Simulation summary

Within optB86b-vdW, a 4-layer stack of BN in Ab Ba Ac Ca stacking (stacking order: bottom → top, anions: uppercase) (remark: not checked against measurements) is found to have a valence band edge Ev relative to the vacuum above the top surface of -5.861 eV and a CBM vs. vacuum (top surface) of -1.683 eV. a 5-layer stack of MoS2 in AbA BcB CaC AbA CaC stacking (stacking order: bottom → top, anions: uppercase) was studied in optB86b-vdW (remark: not checked against measurements), where its valence band edge Ev relative to the vacuum above the top surface equals -5.487 eV and its CBM vs. vacuum (top surface) equals -4.541 eV. Within r²SCAN+rVV10, 3L-WS₂ in the AbA-BcB-CbC configuration (stacking order: bottom → top, anions: uppercase) (remark: not checked against measurements) is found to have a vacuum-aligned VBM at Γ (upper-side vacuum) of -5.414 eV, a layer-projected weight of the valence band maximum (VBM) on layer 1 from the bottom of 19 %, a layer-projected weight of the valence band maximum (VBM) on layer 2 from the bottom of 59 %, a layer-projected weight of the valence band maximum (VBM) on layer 3 from the bottom of 22 %, a K-valley conduction band edge Ec relative to the vacuum level on the upper side of -4.042 eV and a fraction of the CBM probability density in layer 1 from the bottom of 100 %. a CuInP2S6-type monolayer of CuInP2S6 (relaxed from a polar start, dipole pointing up) was studied in r2SCAN (remark: not checked against measurements; another form is lower than the polar one), where its valence band edge Ev relative to the vacuum above the top surface equals -6.008 eV and its CBM vs. vacuum (top surface) equals -3.954 eV. a stack of MoSe2, WSe2 and WSe2 (bottom to top) in AbA BcB CbC stacking (site order bottom to top, uppercase = anion, coherently strained layers) was studied in r²SCAN+rVV10 (remark: not checked against measurements), where its vacuum-aligned VBM at Γ (upper-side vacuum) equals -5.147 eV, its layer-projected weight of the valence band maximum (VBM) on layer 1 from the bottom equals 12 %, its layer-projected weight of the valence band maximum (VBM) on layer 2 from the bottom equals 61 %, its layer-projected weight of the valence band maximum (VBM) on layer 3 from the bottom equals 26 %, its K-valley conduction band edge Ec relative to the vacuum level on the upper side equals -4.014 eV and its fraction of the CBM probability density in layer 1 from the bottom equals 100 %. Within rev-vdW-DF2, a 4-layer stack of MoSe2 in AbA CaC AbA BaB stacking (sites lettered from the bottom, anions in capitals) (remark: not checked against measurements) is found to have a valence band edge Ev relative to the vacuum above the top surface of -5.260 eV and a CBM vs. vacuum (top surface) of -4.319 eV. Within optB86b-vdW, a bilayer of α-In2Se3 (fourfold side up) on α-In2Se3 (fourfold side down) in AbBcA BaCcB stacking (sites lettered from the bottom, anions in capitals) (remark: not checked against measurements; a layer's own planes slip at some shifts, so it may keep its form only by symmetry) is found to have a valence band edge Ev relative to the vacuum above the top surface of -5.195 eV and a CBM vs. vacuum (top surface) of -4.666 eV. a 5-layer stack of WSe2 in AbA CaC BcB CbC BcB stacking (stacking order: bottom → top, anions: uppercase) was studied in rev-vdW-DF2 with spin-orbit coupling (remark: not checked against measurements), where its valence band maximum at the K point with respect to the top-surface vacuum level equals -4.979 eV, its layer-projected weight of the valence band maximum (VBM) on layer 1 from the bottom equals 99 %, its layer-projected weight of the valence band maximum (VBM) on layer 2 from the bottom equals 1 %, its layer-projected weight of the valence band maximum (VBM) on layer 3 from the bottom equals 0.00 %, its layer-projected weight of the valence band maximum (VBM) on layer 4 from the bottom equals 0.00 % and its layer-projected weight of the valence band maximum (VBM) on layer 5 from the bottom equals 0.00 %. Within rev-vdW-DF2 with spin-orbit coupling, a 4-layer stack of InSe in AbbA BccB CbbC BaaB stacking (stacking order: bottom → top, anions: uppercase) (remark: not checked against measurements) is found to have a highest valence-band energy minus the top-side vacuum energy, at 0.15 of the way from the Γ point to the K point of -5.622 eV, a layer-projected weight of the valence band maximum (VBM) on layer 1 from the bottom of 16 %, a layer-projected weight of the valence band maximum (VBM) on layer 2 from the bottom of 33 %, a layer-projected weight of the valence band maximum (VBM) on layer 3 from the bottom of 34 %, a layer-projected weight of the valence band maximum (VBM) on layer 4 from the bottom of 17 % and an E_CBM(Γ) − E_vac (top side) of -5.029 eV. Within LDA, a 3-layer stack of H-MoTe2 in AbA BcB AbA stacking (stacking order: bottom → top, anions: uppercase) (remark: not checked against measurements) is found to have a valence band edge Ev relative to the vacuum above the top surface of -4.972 eV and a CBM vs. vacuum (top surface) of -4.122 eV. Within HSE06 on r²SCAN+rVV10 geometries, a stack of α-In2Se3-type Ga2Se3 (fourfold side down), α-In2Se3-type Ga2Se3 (fourfold side down) and α-In2Se3-type Ga2Se3 (fourfold side up) (bottom to top) in AbBcA BaAcB AcBbA stacking (stacking order: bottom → top, anions: uppercase) (remark: not checked against measurements) is found to have a vacuum-aligned VBM (top-side vacuum, at fractional distance 0.32 from Γ to M) of -5.269 eV, a layer-projected weight of the valence band maximum (VBM) on layer 1 from the bottom of 0.00 %, a layer-projected weight of the valence band maximum (VBM) on layer 2 from the bottom of 49 %, a layer-projected weight of the valence band maximum (VBM) on layer 3 from the bottom of 51 %, an E_CBM(Γ) − E_vac (top side) of -4.674 eV and a fraction of the CBM probability density in layer 1 from the bottom of 95 %. Within HSE06 on r²SCAN+rVV10 geometries, the 2D heterojunction of monolayer HfSe₂ and polar α-In₂Se₃-structured monolayer Ga₂Se₃ (1×1 polar layer strained to the 1×1 HfSe₂ lattice, with its polarization and tetrahedrally coordinated side toward the overlayer) (remark: not checked against measurements) is found to have a vacuum-aligned VBM (top-side vacuum, at fractional distance 0.28 from Γ to M) of -5.238 eV, a layer-projected weight of the valence band maximum (VBM) on layer 1 from the bottom of 100 %, a layer-projected weight of the valence band maximum (VBM) on layer 2 from the bottom of 0.00 %, a CB edge position (M point) vs. top vacuum level of -4.830 eV, a fraction of the CBM probability density in layer 1 from the bottom of 1 % and a fraction of the CBM probability density in layer 2 from the bottom of 99 %. a stack of MoS2, WS2 and MoS2 (bottom to top) in AbA CaC AbA stacking (sites lettered from the bottom, anions in capitals, strained to a common lattice) was studied in optB86b-vdW (remark: not checked against measurements), where its valence band edge Ev relative to the vacuum above the top surface equals -5.514 eV and its CBM vs. vacuum (top surface) equals -4.372 eV. the 2D heterojunction of monolayer BN and polar α-In₂Se₃-structured monolayer In₂Te₃ (√3×√3 on 1×1 cells, rotated by 30°, the polar layer strained to fit, the polar layer's dipole towards BN, which lies on its fourfold side) was studied in HSE06 on r²SCAN+rVV10 geometries (remark: not checked against measurements), where its valence band maximum relative to the vacuum above (at 0.29 of the way from Γ to M in the supercell's folded zone) equals -4.769 eV, its layer-projected weight of the valence band maximum (VBM) on layer 1 from the bottom equals 100 %, its layer-projected weight of the valence band maximum (VBM) on layer 2 from the bottom equals 0.00 %, its CBM at Γ of the folded supercell Brillouin zone, referenced to the top vacuum level equals -3.465 eV, its fraction of the CBM probability density in layer 1 from the bottom equals 99 % and its fraction of the CBM probability density in layer 2 from the bottom equals 1 %. a 3-layer stack of MoSi2N4 in AbBcBbA CaAbAaC AcCbCcA stacking (stacking order: bottom → top, anions: uppercase) was studied in r²SCAN+rVV10 (remark: not checked against measurements), where its vacuum-aligned VBM at Γ (upper-side vacuum) equals -5.407 eV, its layer-projected weight of the valence band maximum (VBM) on layer 1 from the bottom equals 3 %, its layer-projected weight of the valence band maximum (VBM) on layer 2 from the bottom equals 59 %, its layer-projected weight of the valence band maximum (VBM) on layer 3 from the bottom equals 38 %, its K-valley conduction band edge Ec relative to the vacuum level on the upper side equals -3.690 eV and its fraction of the CBM probability density in layer 1 from the bottom equals 100 %. AbC AcB-stacked antiparallel bilayer SnS₂ (under a normal load of 4 GPa, stacking sequence read from the bottom, uppercase = anion) was studied in HSE06 on r²SCAN+rVV10 geometries (remark: not checked against measurements), where its highest valence-band energy minus the top-side vacuum energy, at 0.41 of the way from the Γ point to the K point equals -7.244 eV, its layer-projected weight of the valence band maximum (VBM) on layer 1 from the bottom equals 50 %, its layer-projected weight of the valence band maximum (VBM) on layer 2 from the bottom equals 50 %, its CB edge position (M point) vs. top vacuum level equals -5.004 eV, its fraction of the CBM probability density in layer 1 from the bottom equals 32 % and its fraction of the CBM probability density in layer 2 from the bottom equals 68 %. Within rev-vdW-DF2 with spin-orbit coupling, a bilayer of H-MoSTe (S-Mo-Te from the bottom) on WSe2 in AbA BcB stacking (site order bottom to top, uppercase = anion, coherently strained layers) (remark: not checked against measurements) is found to have a vacuum-aligned VBM at Γ (upper-side vacuum) of -3.847 eV, a layer-projected weight of the valence band maximum (VBM) on layer 1 from the bottom of 59 %, a layer-projected weight of the valence band maximum (VBM) on layer 2 from the bottom of 41 %, a CB edge position (0.56 of the way from the zone centre to K) vs. top vacuum level of -3.522 eV, a fraction of the CBM probability density in layer 1 from the bottom of 2 % and a fraction of the CBM probability density in layer 2 from the bottom of 98 %. Within LDA, an NbOI2-type monolayer of NbOCl2 (at +2% strain along the halogen-bridged axis with the other axis held, relaxed from a polar start) (remark: not checked against measurements) is found to have a valence band edge Ev relative to the vacuum above the top surface of -6.122 eV and a CBM vs. vacuum (top surface) of -5.491 eV. Within optB86b-vdW, an antiparallel bilayer of ZrSe2 in AbC AcB stacking (sites lettered from the bottom, anions in capitals) (remark: not checked against measurements) is found to have a valence band edge Ev relative to the vacuum above the top surface of -5.612 eV and a CBM vs. vacuum (top surface) of -5.302 eV. Within HSE06 on r²SCAN+rVV10 geometries, a vdW heterojunction of 1L SnS₂ on 1L GaSe with antiparallel AbbA-BaC stacking order (site order bottom to top, uppercase = anion, coherently strained layers) (remark: not checked against measurements) is found to have a highest valence-band energy minus the top-side vacuum energy, at 0.24 of the way from the Γ point to the K point of -6.361 eV, a layer-projected weight of the valence band maximum (VBM) on layer 1 from the bottom of 94 %, a layer-projected weight of the valence band maximum (VBM) on layer 2 from the bottom of 6 %, a CB edge position (M point) vs. top vacuum level of -5.046 eV, a fraction of the CBM probability density in layer 1 from the bottom of 2 % and a fraction of the CBM probability density in layer 2 from the bottom of 98 %. an antiparallel bilayer of GaS in AbbA CbbC stacking (stacking order: bottom → top, anions: uppercase) was studied in HSE06 on r²SCAN+rVV10 geometries (remark: not checked against measurements), where its highest valence-band energy minus the top-side vacuum energy, at 0.17 of the way from the Γ point to the K point equals -6.499 eV, its layer-projected weight of the valence band maximum (VBM) on layer 1 from the bottom equals 50 %, its layer-projected weight of the valence band maximum (VBM) on layer 2 from the bottom equals 50 %, its CB minimum w.r.t. the vacuum above the top surface (k at 0.92 of Γ→M) equals -3.611 eV, its fraction of the CBM probability density in layer 1 from the bottom equals 50 % and its fraction of the CBM probability density in layer 2 from the bottom equals 50 %. Within optB86b-vdW, an antiparallel bilayer of boron phosphide on MoS2 in AbA Ba stacking (site order bottom to top, uppercase = anion, coherently strained layers) (remark: not checked against measurements) is found to have a valence band edge Ev relative to the vacuum above the top surface of -5.267 eV and a CBM vs. vacuum (top surface) of -4.338 eV. a 3-layer stack of WSi2N4 in AbBcBbA CaAbAaC AcCbCcA stacking (sites lettered from the bottom, anions in capitals) was studied in HSE06 on r²SCAN+rVV10 geometries (remark: not checked against measurements), where its vacuum-aligned VBM at Γ (upper-side vacuum) equals -5.505 eV, its layer-projected weight of the valence band maximum (VBM) on layer 1 from the bottom equals 3 %, its layer-projected weight of the valence band maximum (VBM) on layer 2 from the bottom equals 59 %, its layer-projected weight of the valence band maximum (VBM) on layer 3 from the bottom equals 39 %, its K-valley conduction band edge Ec relative to the vacuum level on the upper side equals -2.954 eV and its fraction of the CBM probability density in layer 1 from the bottom equals 100 %. Within HSE06 on r²SCAN+rVV10 geometries, an SnS-type monolayer of SnS (at -2% strain along the zigzag axis with the other axis held, relaxed from a polar start) (remark: not checked against measurements) is found to have a valence band maximum relative to the vacuum above (at 0.75 of the way from Γ to X) of -5.033 eV and a CB edge position (0.81 of the way from the zone centre to Y) vs. top vacuum level of -2.974 eV. Within optB86b-vdW, a bilayer of H-MoSTe (S-Mo-Te from the bottom) on MoSe2 in AbA CaC stacking (sites lettered from the bottom, anions in capitals, strained to a common lattice) (remark: not checked against measurements) is found to have a valence band edge Ev relative to the vacuum above the top surface of -3.849 eV and a CBM vs. vacuum (top surface) of -3.478 eV. Within rev-vdW-DF2, a parallel bilayer of GaSe-type AlS on H-MoTe2 in AbA CaaC stacking (sites lettered from the bottom, anions in capitals, strained to a common lattice) (remark: not checked against measurements) is found to have a valence band edge Ev relative to the vacuum above the top surface of -5.064 eV and a CBM vs. vacuum (top surface) of -4.301 eV. Within LDA, monolayer GeS (SnS type) (ε_biaxial = -1%, optimised from a polar initial guess) (remark: not checked against measurements) is found to have a valence band edge Ev relative to the vacuum above the top surface of -4.506 eV and a CBM vs. vacuum (top surface) of -3.509 eV. a bilayer of WSSe (Se-W-S from the bottom) on MoSSe (S-Mo-Se from the bottom) in AbA CaC stacking (site order bottom to top, uppercase = anion, coherently strained layers) was studied in r²SCAN+rVV10 (remark: not checked against measurements), where its vacuum-aligned VBM at Γ (upper-side vacuum) equals -5.888 eV, its layer-projected weight of the valence band maximum (VBM) on layer 1 from the bottom equals 35 %, its layer-projected weight of the valence band maximum (VBM) on layer 2 from the bottom equals 65 %, its K-valley conduction band edge Ec relative to the vacuum level on the upper side equals -4.488 eV, its fraction of the CBM probability density in layer 1 from the bottom equals 100 % and its fraction of the CBM probability density in layer 2 from the bottom equals 0.00 %.